DFT results

Compound; Symmetry; System; Method; Result
rhombohedral Sb2Se2Te; R-3m; -; HSEsol; calculated bandgap 0.4 eV
Nb4NiSi; P4/mcc; Cu substituting for Ni, 1 in 4; PBEsol; electronic DOS in a window of about ±0.4 eV centered on the Fermi energy 0.871 states/eV per atom
tetragonal HfZn2Ge; P4/mmm; -; r²SCAN; electronic DOS in a window of about ±0.4 eV centered on the Fermi energy 0.330 states/eV per atom
BeGeAsP; Pm; neutral Ge interstitial, 32-atom cell; PBEsol; electronic DOS in a window of about ±0.4 eV centered on the Fermi energy 0.171 states/eV per atom